Computed values

Formula & Symmetry & System & Functional & Remark & Photon energy at which the absorption coefficient reaches 1 μm⁻¹ [eV] \\
\hline
CdSnSCl₂ & Cmcm & gap: HSE06, wavelength: 589, thickness: 500 & r2SCAN with independent particles and HSE06's gap, where absorption reaches 1 per μm & by direct transitions alone, 0.15 eV above the indirect gap & 3.57 \\